Crystal & Space group & Case & Functional & Remark & Result \\
\hline
single gas-phase pair of neutral Sc and Cu atoms & - & spin-polarized (unrestricted), lowest state found & scalar-relativistic r²SCAN & - & excess of α over β electrons at an interatomic distance of 1.2 Å 2; excess of α over β electrons at an interatomic distance of 1.3 Å 2; excess of α over β electrons at an interatomic distance of 1.4 Å 2; excess of α over β electrons at an interatomic distance of 1.5 Å 2; excess of α over β electrons at an interatomic distance of 1.6 Å 2; excess of α over β electrons at an interatomic distance of 1.8 Å 2 \\
clean (110) facet of rutile-structured TiO2 & - & etch step F2(g) → F (on 1 O) + F (on 1 Ti) (F2 breaking its F-F bond), surface unit cell of 1.15 nm² & HSE06-D3(BJ)//r²SCAN+rVV10 & not checked against measurements; a barrierless path may exist; sensitive to the slab's thickness & activation energy from the adsorbed state 0.15 eV; TS energy relative to separated reactants 0.01 eV; backward reaction barrier 2.56 eV; Ea,overall (largest rise from any state to a later one) 0.15 eV \\
amorphous indium-zinc oxide (1:2 In:Zn) & - & In atom (bonded to 6 O; 3.71 Å from the defect) at an O vacancy holding two H (charge 0; as two H on metals; the missing O was bonded to 4 In; nearest metals In at 2.3 Å, In at 2.6 Å, In at 2.6 Å, In at 2.8 Å and Zn at 3.0 Å) & HSE06 on r²SCAN geometries & such values missed their lab check, which had only other elements; a learned potential made the glass & quadrupole coupling constant C_Q of ¹¹⁵In 103 MHz \\
ZrGeTe & P4/nmm & r2SCAN structure & HSE06 + Boltzmann transport with a constant mean free path & the same calculation in r2SCAN missed its lab check; so anisotropic that a polycrystal's value can lie far from the mean & apparent Hall density at T = 295 K based on the magnitude of the average RH 0.472 ×10²² cm⁻³; μH/λ at 295 K (mean free path λ in nm) 4.15 cm²/(V s) \\
surface reaction SiH2Cl2* → SiH2Cl* + Cl* on the Si-terminated PtSi(011) surface (axes b < a < c) & - & - & RPBE//rev-vdW-DF2 & not checked against measurements & energy change of the surface reaction, each species adsorbed on its own -1.34 eV \\
insertion reaction SiCl(CH3)3 + SiCl2 → CH3SiCl(CH3)SiCl2CH3 in the gas phase & - & - & PBE0-D3(BJ)//ωB97X-D3(BJ) & the same calculation in ωB97M-V missed its lab check on activation energies & activation enthalpy ΔH‡ at 298 K for the singlet pathway from isolated reactants 84.3 kJ mol⁻¹ \\
amorphous HfO2 film surface with an areal OH density of 6.7/nm² & - & reaction Ru(tmm)(CO)3 → Ru(tmm)(CO)2* + CO (Ru(tmm)(CO)3 = tricarbonyl(trimethylenemethane)ruthenium) at a full inhibitor layer of (dimethylamino)trimethylsilane (bound by SiMe3(NMe2) + H* → SiC3H9* + C2H7N; 2.5 per nm²), lateral cell area 1.19 nm², under 10 Pa of gas & transition-state theory on HSE06-D3(BJ)//r²SCAN+rVV10 & not checked against measurements; a higher saddle may lie on the way; an unconfirmed saddle; one patch of a glass that a learned potential made; with estimated vibrations & Arrhenius activation energy of the reaction from the adsorbed state at 250 °C 3.08 eV; common logarithm of the forward reaction rate coefficient (per second, from the adsorbed state) at 250 °C -16.5; common logarithm of the rate coefficient for the reverse process (per second) at 250 °C 6.4; log10 of the reactive sticking probability at 250 °C -27.7 \\
a-In–Ga–Zn–O with cation ratio In:Ga:Zn = 4:2:3 & - & O atom (neighbours Ga at 1.82 Å (which has 4 O), Ga at 1.83 Å (4 O), In at 2.20 Å (6 O)), no defects, quench #3, broadening = 1 eV, energy calibrated to expt. ZnO peak & r²SCAN with half a core hole & not checked against measurements; a learned potential made the glass & O K-edge XANES peak height (absolute cross section, peak 1 of 3) 1.10 Mb; O K-edge XANES peak height (absolute cross section, 2nd of 3 peaks) 0.93 Mb; O K-edge XANES peak cross-section (peak 3 of 3) 0.87 Mb \\
wolfram (W) & Pm-3n & F bound to a monovacancy, minimum-energy V_W site, F neighbors: 3 W & r²SCAN & rough, from a coarse k-mesh & Ω_rel -1.7 Å³ \\
F interstitial in 2:1:1 (In:Ga:Zn) amorphous In-Ga-Zn oxide & - & fluoride site at q = -1, bond lengths F–In 2.15 and 2.24 Å, F–Zn 2.23 Å, EF at the CBM, referenced to ½F2 & HISS & a learned potential made the glass; not checked against measurements; one site in one model & formation energy of the defect in the -1 charge state -3.64 eV \\
bare (111)-oriented copper surface & - & ordered monolayer of the thiol C18H38S (R-SH → RS* + ½ H2, R = octadecyl), surface density 5.21 molecules per nm², 2 in each cell & optB88-vdW on rev-vdW-DF2 geometries & not checked against measurements; without the metal adatoms that real thiolates bind & per-molecule reaction energy ΔEr (from the uncoated surface and gaseous reactant, ΔEr < 0 favorable) -3.19 eV \\
TaHCl2⁺ + Cl + 2e⁻ channel in electron ionization of gaseous TaHCl3 & - & - & CCSD(T)//ωB97X-D3(BJ) & not checked against measurements & minimum energy thermochemically required for the reaction at 0 K 12.38 eV \\
GaMe2Cl adsorbed on hydroxylated α-Al2O3(0001), with 15.3 bridging OH per nm² & - & associative (non-dissociative) adsorption at 0.73 nm⁻² & r²SCAN+rVV10 & - & closest bonding distance of adsorbate Ga to surface O 2.06 Å; O-H(surf)···Cl hydrogen bond length (shortest, H···Cl) 2.10 Å; largest change in d(Ga–Cl) from the free to the adsorbed molecule 0.132 Å; largest change in d(Ga–C) from the free to the adsorbed molecule 0.025 Å \\
the gas-phase reaction Al(OEt)3 → Al(OEt)2 + OEt & - & - & r²SCAN-D4//PBE0-D3(BJ) & not checked against measurements & reaction enthalpy for bond cleavage at 298 K 445.7 kJ mol⁻¹ \\
OH-terminated α-cristobalite SiO2(101) with 4.9 single Si-OH groups per nm² & - & band of the Si-O stretch of OH bonded to Si (mixed with the bend of OH bonded to Si; motion of the slab's own bonds; 4 modes per cell) at the reacting site before the step O-H* + RuCp2 → O-Ru(C5H5)* + CpH, 1.6 nm² supercell & rev-vdW-DF2 & - & bond length averaged over the stretching bonds 1.644 Å \\
4H-SiC & P63mc & Sn on C's site, 4H polytype, hexagonal (h) C site, charge +2, no free-carrier scattering, 1e20 defects/cm³, averaged over directions & r²SCAN + T-matrix and Boltzmann transport & this method missed its lab check on dopants that give free carriers; the defect's scattering is probably a little low; rough, as its electronic state depends on the k-points & κ_lat(200 K) 147 W/(m K); κ_lat(400 K) 84.0 W/(m K); κ_lat(600 K) 63.7 W/(m K) \\